compound & space group & functional & remark & result \\
\hline
Co1 Hf1 In1 Ti1 & P4mm, tetragonal & r²SCAN & - & C11 174 GPa; C12 81.4 GPa; C13 111 GPa; C33 155 GPa; C44 66.6 GPa; C66 80.2 GPa \\
Ba2 N1 Sn1 Sr1 & P4/mmm, tetragonal & r²SCAN+rVV10 & - & C11 67.1 GPa; C12 22.5 GPa; C13 27.7 GPa; C33 76.2 GPa; C44 27.1 GPa; C66 22.5 GPa \\
Nb3Ru & P4/mmm & r²SCAN & - & C11 319 GPa; C12 198 GPa; C13 131 GPa; C33 383 GPa; C44 63.7 GPa; C66 133 GPa \\
Ge1 Hf1 O5 Sr1 & C2/c, monoclinic & r²SCAN & - & C46 26.7 GPa \\
In1 Pt5 Sc6 & Cmmm, orthorhombic & r²SCAN & - & C44 26.0 GPa; C55 54.9 GPa; C66 25.1 GPa \\
Hf1 Rh1 Zr1 & I4mm, tetragonal & r²SCAN & - & C11 219 GPa; C12 125 GPa; C13 114 GPa; C33 195 GPa; C44 69.5 GPa; C66 62.0 GPa \\
ordered Hf$_{0.5}$Zr$_{0.5}$Se$_2$ & C2/m, monoclinic & r²SCAN+rVV10 & - & C44 45.8 GPa; C55 7.8 GPa; C66 5.1 GPa; C15 2.4 GPa; C25 -1.4 GPa; C35 -16.9 GPa \\
C$_{22}$H$_{12}$N$_6$NiS$_4$ & P$\bar{1}$, triclinic & r²SCAN+rVV10 & - & C44 11.1 GPa; C55 12.0 GPa; C66 9.6 GPa; C14 7.6 GPa; C15 4.2 GPa; C16 -4.2 GPa \\
Co1 Cu1 Ti1 & Cmcm, orthorhombic & r²SCAN & - & C11 231 GPa; C12 139 GPa; C13 123 GPa; C22 274 GPa; C23 84.9 GPa; C33 237 GPa \\
Ba2 In1 Se5 Y1 & Cmc2$_1$, orthorhombic & r²SCAN+rVV10 & - & C11 89.2 GPa; C12 23.4 GPa; C13 32.1 GPa; C22 54.6 GPa; C23 28.0 GPa; C33 61.0 GPa \\
Mg(NH3)2I2 & C2/m & r²SCAN+rVV10 & - & C46 1.9 GPa \\
Fe1 Ni1 Ti6 & I4/mmm, tetragonal & r²SCAN & - & C11 201 GPa; C12 104 GPa; C13 91.2 GPa; C33 174 GPa; C44 71.6 GPa; C66 79.6 GPa \\
ordered Mg$_{0.5}$Cd$_{0.5}$S & P1, triclinic & r²SCAN & - & C24 2.0 GPa; C25 3.6 GPa; C26 1.5 GPa; C34 1.9 GPa; C35 -5.9 GPa; C36 2.2 GPa \\
Ag1 As1 Ca2 O6 & Cmc2$_1$, orthorhombic & r²SCAN & - & C11 145 GPa; C12 19.9 GPa; C13 68.3 GPa; C22 42.1 GPa; C23 33.2 GPa; C33 155 GPa \\
Hf1 Mg1 O3 & Pnma, orthorhombic & r²SCAN & - & C44 99.3 GPa; C55 102 GPa; C66 79.4 GPa \\
Ba1 Rh2 Si9 & C2/c, monoclinic & r²SCAN & - & C46 -5.5 GPa \\
Ba2Zr6O13 & C2/m & r²SCAN & - & C44 48.0 GPa; C55 40.2 GPa; C66 38.5 GPa; C15 8.3 GPa; C25 2.2 GPa; C35 23.8 GPa \\
C$_{12}$H$_{16}$Cl$_4$N$_2$Pd & C2/m, monoclinic & r²SCAN+rVV10 & - & C46 1.0 GPa \\
B2 Co2 Tb1 & I4/mmm, tetragonal & r²SCAN & - & C11 355 GPa; C12 107 GPa; C13 81.2 GPa; C33 213 GPa; C44 101 GPa; C66 163 GPa \\
Ba3 P4 Sn2 & P2$_1$/c, monoclinic & r²SCAN+rVV10 & - & C11 74.9 GPa; C12 21.8 GPa; C13 31.4 GPa; C22 76.6 GPa; C23 32.2 GPa; C33 64.8 GPa \\
Bi1 Br6 Li2 Tl1 & R$\bar{3}$, rhombohedral & r²SCAN+rVV10 & - & C15 2.6 GPa \\
Ag5Sc2F12 & C2/m & r²SCAN & elastically unstable & C46 -7.9 GPa \\
Ni5Rh2Zn & Fmmm & r²SCAN & - & C44 124 GPa; C55 53.8 GPa; C66 139 GPa \\
C1 Ru1 Sc2 Sn1 & P4/mmm, tetragonal & r²SCAN & - & C11 231 GPa; C12 47.2 GPa; C13 89.6 GPa; C33 358 GPa; C44 57.5 GPa; C66 40.6 GPa \\